When Hg₄TeSeS₂ (space group I4̄2m) is calculated with r²SCAN+rVV10 (remark: has imaginary modes), the maximum imaginary frequency in the phonon spectrum (given as negative) is -10 cm^-1.